{"formula": "a-InGaZnO4", "case": "In atom (bonded to 6 O; 3.77 Å from the defect) at an O vacancy holding one H (charge -1; as H on metal; the missing O was bonded to 1 In, 1 Ga and 1 Zn; nearest metals Ga at 1.4 Å, In at 1.7 Å, Zn at 2.2 Å, Zn at 3.3 Å and In at 3.5 Å)", "xc": "r2SCAN", "remark": "not checked against measurements; a learned potential made the glass; metals trap two of the electrons, and in HSE06 such forms are almost never as stable as charge +1; without the cell's charged background, about 0.2 eV higher per unit of positive charge; with the core hole its sign may differ", "initial-state chemical shift of the In 1s binding energy from its mean in the defect-free film [eV]": 0.12, "In 1s binding energy shift in the initial-state approximation, relative to the same atom without the defect [eV]": 0.21}